formula; case; method; off-center displacement of Ir [Å]
corundum (Al₂O₃); Ir dopant on an Al site, neutral charge state; r²SCAN; 0.08